Simulation summary

- tetragonal SnBe2SiP4 [I-4, #82]: a photovoltaic cell's simulation (drift-diffusion, with HSE06's gap and AMSET on r2SCAN's bands) η_cell under solar irradiation 10.2 %, J–V curve fill factor under solar irradiation 79 %, short-circuit current density Jsc normalized to solar irradiance 149 mA/W, open-circuit voltage under solar illumination 0.87 V